Computed values

Li3Ni4SbO8 (space group C2/m)
functional: r2SCAN+U
maximum atomic magnetic moment μ_max: 1.68 Bohr magnetons
magnetization: 0.31 T
magnetic energy difference ΔE = E_other − EFM (lowest-energy other order): -49 meV per magnetic atom

TaPtTe5 (space group Cmcm)
functional: r2SCAN+rVV10
net magnetization: 0.00 μB per atom

trigonal Ag2GaInO4 (space group P-3m1, no. 164)
functional: r²SCAN
shear modulus: 35 GPa
Young's modulus E: 98 GPa

monoclinic BiS6Y3 (space group P2_1/m, no. 11)
functional: HSE
computed minimum direct energy gap: 2.65 eV
computed SOC-corrected band gap: 2.03 eV

trigonal CrSeTe (space group P3m1, no. 156)
functional: r2SCAN+rVV10
E_exfol: 23.3 meV/Å^2

CrHf15O32 (space group Cm)
functional: r²SCAN
remark: the magnetic order is undecided
net magnetization: 0.04 μB per atom

monoclinic AlCuSTe (space group Cc, no. 9), (010) slab
functional: r2SCAN+rVV10
surface energy: 0.55 J m⁻²

tetragonal AlPd3Pt4 (space group I4/mmm, no. 139)
functional: r2SCAN+rVV10
formation energy per atom: -0.38 eV atom⁻¹